First-principles data

compound; symmetry; system; theory; result; observed
Na₂B₂F₄H₄; No. 1; -; r²SCAN; formation energy -1.77 eV/atom; -
Pb₃O₄BF; No. 57; -; r2SCAN+rVV10; volume 16.2 Å³/atom; -
hexagonal GaInO₃; -; -; HSE; "calculated least direct gap 3.54 eV; density 6.73 g/cm³; energy above competing phases 0 meV/atom"; GaInO3 (β-Ga2O3 type, C2/m): band gap 3.3 eV (approximate)
Al₂ZrSc₂C₃O₂; No. 160; -; r²SCAN; calculated band gap 0.00 eV; -
NaAg₃Te₄ (sodium silver telluride); No. 62; -; r2SCAN+rVV10; volume 27.0 Å³/atom; -
Tl2Cu2TiS4; C222; temperature: 300; Boltzmann equation in PET-MAD, on a structure that the potential relaxed and DFT didn't; "mean lattice thermal conductivity at 300 K by the Boltzmann equation in a learned potential 0.58 W/(m K); lattice thermal conductivity in its best direction at 300 K by the Boltzmann equation in a learned potential 0.81 W/(m K); lattice thermal conductivity in its worst direction at 300 K by the Boltzmann equation in a learned potential 0.15 W/(m K); ratio of the best direction's lattice thermal conductivity to the worst's at 300 K by the Boltzmann equation in a learned potential 5.29; mean lattice thermal conductivity with one isotope of each element at 300 K by the Boltzmann equation in a learned potential 0.59 W/(m K); mean width of the phonons, as a share of their frequency, at 300 K by the Boltzmann equation in a learned potential 7.0 %"; -
RhPb2; I4/mcm; -; r2SCAN with the coupling to phonons; Sommerfeld coefficient γ in r2SCAN 5.29 mJ/(mol K²); -
RbSrBiO₃ (rubidium strontium bismuth oxide); No. 143; -; DD-r2SCANH with spin-orbit coupling; calculated band gap 5.20 eV; -